Th6Cd23 [No. 225] by r2SCAN meta-GGA -> mean Bader atomic volume of thorium 29.3 Å^3, mean Bader atomic volume of cadmium 22.3 Å^3
SnPO4 [No. 14] by r2SCAN meta-GGA -> calculated derivative of the smallest direct gap with respect to ln V -1.47 eV, bulk modulus −V(∂P/∂V) 46.0 GPa
Sr3Ag2I8 [No. 12] by r2SCAN+rVV10 -> mean Bader atomic volume of silver 24.0 Å^3, mean Bader atomic volume of strontium 20.4 Å^3, mean Bader atomic volume of iodine 52.7 Å^3
MnPdAuAl [No. 216] by r2SCAN meta-GGA -> distance between the nearest manganese and gold atoms 2.71 Å, distance between the nearest manganese and palladium atoms 2.71 Å, distance between the nearest palladium and aluminum atoms 2.71 Å
Zn3Ga2Sn [No. 12] by r2SCAN meta-GGA -> calculated E_gap 0.00 eV
Li3InN2 [No. 206] by r2SCAN meta-GGA -> calculated Eg^dir 1.65 eV
BaPd2Au3 [No. 191] by r2SCAN meta-GGA -> electronic DOS at the Fermi energy 0.26 per eV per atom
LiBaAgAs2 [No. 119] by r2SCAN meta-GGA -> volume per atom 22.8 Å³/atom
FeNi6As [No. 123] by r2SCAN meta-GGA -> spectral width of the hyperbolic regime 0.00 eV, ⟨ε2^inter⟩ (800–2500 nm) 48
Sn2WF8 [No. 12] by r2SCAN+U+rVV10 -> hole band mass in a direction inclined at 7° to [100] 4.0 m0, hole effective mass along [010] 7.5 m0, hole effective mass mh* at 7° from the (001) normal 9.1 m0
CaAgGa2 [No. 62] by r2SCAN meta-GGA -> real dielectric function ε1(633 nm) 8.2, optical dielectric constant (imaginary part, 633 nm) 25
MgCo3(P2O7)2 [No. 14] by HSE06 hybrid DFT -> calculated E_gap 4.36 eV
CsSrCdBr5 [C2/c] by r2SCAN+rVV10 -> energy above the convex hull 79 meV atom⁻¹, cohesion energy 3.20 eV/atom, ρ 3.85 g/cm^3
Th2(BO4)(PO4) [No. 14] by r2SCAN meta-GGA -> hole effective mass along the c axis 4.3 m0, hole effective mass along [010] 6.6 m0, hole effective mass along a* 50 m0
In3Al [No. 166] by r2SCAN meta-GGA -> mean Bader atomic volume of indium 25.3 Å^3, mean Bader atomic volume of aluminum 19.9 Å^3
DyCo2Si2 [I4/mmm] by r2SCAN meta-GGA -> distance between the nearest cobalt and silicon atoms 2.25 Å, distance between the nearest dysprosium and silicon atoms 2.99 Å
CuHg2InS4 [No. 31] by r2SCAN meta-GGA -> bulk modulus divided by modulus of rigidity 3.24, vl 3.81 km s⁻¹, transverse sound velocity 1.78 km s⁻¹, mean acoustic wave velocity 2.01 km s⁻¹, TD 208 K, κ_min 0.50 W/mK
Ca2Ir2ZnIn3 [No. 8] by r2SCAN meta-GGA -> second-order elastic constant C11 89.1 GPa, second-order elastic constant C12 44.4 GPa, second-order elastic constant C13 42.8 GPa, second-order elastic constant C22 112 GPa, second-order elastic constant C23 81.6 GPa, second-order elastic constant C33 101 GPa
Li3Tl3HgBr8 [R-3m] by r2SCAN+rVV10 -> volume per atom 28.5 Å³/atom
WRh2Ir [No. 40], 193Ir Mössbauer spectrum by r2SCAN meta-GGA -> Ir isomer shift relative to Ir metal 0.80 mm/s
Pd7InSb2 [No. 139] by r2SCAN meta-GGA -> volume per atom 17.9 Å³/atom
RuSeS [Pmn21] by r2SCAN meta-GGA -> mean Bader atomic volume of ruthenium 14.6 Å^3, mean Bader atomic volume of selenium 18.7 Å^3, mean Bader atomic volume of sulfur 17.3 Å^3
SrRhAl4 [No. 51] by r2SCAN meta-GGA -> electronic DOS at the Fermi energy 0.27 per eV per atom
CsLi2LaI6 [No. 148] by r2SCAN+rVV10 -> energy above the convex hull 50 meV atom⁻¹, cohesion energy 3.27 eV/atom, ρ 3.77 g/cm^3, formation energy E_f calculated with spin–orbit coupling (SOC) -1.556 eV/atom
RbCd(CO3)F [No. 187] by r2SCAN meta-GGA -> modulus of elasticity in shear 24.8 GPa, modulus of elasticity in tension 66.3 GPa, Poisson's ratio σ 0.33, ρ 4.50 g/cm^3, bulk modulus −V(∂P/∂V) 66.9 GPa, Ranganathan–Ostoja-Starzewski anisotropy index 0.32
Li6Ni2O7 [P-1] by r2SCAN+U shifted to the HSE06 gap -> refractive index at 17° from [001] at a wavelength of 589 nm 2.83, refractive index at 589 nm in a direction 44° from the a axis 3.06, RI at 589 nm (vibration direction 40° from b) 4.43
Sr3As [No. 166] by r2SCAN+rVV10 -> magnetic moment 0.18 μB/atom
KRaPS4 [No. 62] by r2SCAN+rVV10 -> volume per atom 29.0 Å³/atom
Ti2NiIrCu2Ga2 [No. 115] by r2SCAN meta-GGA -> reflectance at 450 nm 44 %, reflectance at 550 nm 49 %, reflectance at 633 nm 52 %, reflectance at 650 nm 52 %
Ti6O2N [No. 162] by r2SCAN meta-GGA -> absorption cross section per unit volume of a small sphere in water from 400 to 700 nm 13 μm²/μm³, absorption cross section per unit volume of a small sphere in water from 700 to 1350 nm 4.8 μm²/μm³
Mg3PtGa3Ge2 [No. 189] by r2SCAN meta-GGA -> density of states at the Fermi energy including spin-orbit interaction 0.17 per eV per atom
Sr2Fe2OS2F2 [No. 139] by r2SCAN meta-GGA -> effective hole mass parallel to the ab plane 3.5 m0